compound, space group, method, calculated energy gap [eV]
MgBe2H6, "P2_1/c, no. 14", DFT (r2SCAN), 5.15